Computed values

* rhombohedral NbReS2Se2 in R3m, no. 160, biaxially strained by +2% in the (0001) plane: PBE+D3(BJ) lattice constant a 3.385 Å, lattice constant c 34.88 Å, density 7.215 g/cm³, mean distance to the nearest neighbour 2.480 Å, shortest distance from S to its first shell of neighbours 2.407 Å, longest distance from S to its first shell of neighbours 2.469 Å